Simulation summary

Formula & Symmetry & Case & Theory & Remark & Highest-frequency Γ mode without LO–TO splitting [1/cm] \\
\hline
InGa$_2$BSb$_4$ & R3m, no. 160 & - & PBEsol & without LO-TO splitting & 527 \\
Ga$_4$Al$_2$N$_4$SbP & Cm, no. 8 & - & r²SCAN & without LO-TO splitting & 663 \\
Hf$_5$TiS$_6$ & P$\bar{6}$2m, no. 189 & (0001) plane strained biaxially by -1% & r²SCAN & without LO-TO splitting & 366 \\
Zn$_2$MgAl$_2$ & I4/mmm, no. 139 & - & PET-MAD-S 1.6 (machine-learned potential) & without LO-TO splitting & 337 \\
HgCd$_3$Te$_4$ & Amm2, no. 38 & - & CHGNet 0.3.0 (machine-learned potential) & without LO-TO splitting & 118 \\
SrCu$_2$SiS$_4$ & I$\bar{4}$2m, no. 121 & +3.6% biaxial strain parallel to (001), zero out-of-plane strain & SevenNet-0 (machine-learned potential) & without LO-TO splitting & 433 \\
BaSrF$_4$ & P4/mmm, no. 123 & - & SevenNet-l3i5 (machine-learned potential) & without LO-TO splitting & 329 \\
Pd$_3$PtIn$_4$ & Pm, no. 6 & - & r²SCAN & without LO-TO splitting & 185 \\
W & P6/mmm, no. 191 & - & GAM & without LO-TO splitting & 192 \\
hcp Ni & P6$_3$/mmc, no. 194 & - & r²SCAN & without LO-TO splitting & 290 \\
In$_5$AlN$_6$ & R3, no. 146 & - & GFN1-xTB (tight binding) & without LO-TO splitting & 467 \\
In4N2PSb & P3m1 & - & PET-OMat-S (machine-learned potential) & without LO-TO splitting & 463 \\
BaWSe$_4$ & I4$_1$/amd, no. 141 & (001) plane strained biaxially by -2% & r²SCAN & without LO-TO splitting & 324 \\
HfP2 & P6/mmm & - & rev-vdW-DF2 & without LO-TO splitting & 254 \\
Ir$_4$PdAuZn$_6$ & I4/mmm, no. 139 & under uniaxial strain of +2% in the [001] direction, other dimensions fixed & PET-MAD-S 1.6 (machine-learned potential) & without LO-TO splitting & 222 \\
Hg$_2$STe & I$\bar{4}$2d, no. 122 & at the lattice parameters of Cd$_2$STe & PBEsol & without LO-TO splitting & 261 \\
K$_3$ZnF$_6$ & P$\bar{1}$, no. 2 & (001) plane strained biaxially by +3% & PBEsol & without LO-TO splitting & 437 \\
ScHf$_2$Cu$_3$ & P4/mmm, no. 123 & - & HISS & without LO-TO splitting & 221 \\
B$_2$Al$_4$N$_3$As$_3$ & P3m1, no. 156 & - & PET-MAD-S 1.6 (machine-learned potential) & without LO-TO splitting & 1006 \\
Ba2P & I4/mmm & - & PBEsol & without LO-TO splitting & 224 \\
MgYIr$_2$Ga$_2$ & P$\bar{3}$m1, no. 164 & +2% biaxial strain parallel to (0001), zero out-of-plane strain & r²SCAN & without LO-TO splitting & 280 \\
Ba4NiZn & P4/mmm & - & PBEsol & without LO-TO splitting & 117 \\
Ag$_3$TeF & R3, no. 146 & - & PBEsol & without LO-TO splitting & 268 \\
In2CH2 & P-3m1 & - & PBEsol & without LO-TO splitting & 1741 \\